{"formula": "W-Pd-Cu compound WPd5Cu4", "sg": "P4/mmm", "case": "neutral W antisite on the Cu site (W_Cu) (site 1 of 2), 40-atom supercell", "xc": "DFT-r2SCAN", "average displacement of first-nearest-neighbor atoms away from the defect site [Å]": 0.011, "maximum atomic displacement in the host lattice [Å]": 0.105}